Calculated properties

monoclinic Cs2HOCl [P2_1/m, No. 11] was studied in PBEsol, where its static dielectric constant κ equals 8.2.